At the DFT-HSE06 level, B2 O4 Zn1 [R-3, #148] shows a net magnetic moment μ of 0.00 Bohr magnetons per atom.
According to DFT-r2SCAN, Mn3 Nb3 Si2 Zn1 [P-62c, #190] has a mass per unit volume of 7.01 g/cc, a signed distance to the hull of all other phases (positive above) of 47 meV per atom, a cohesive energy E_c of 4.84 eV per atom and a DOS at the Fermi level of 0.37 per eV per atom.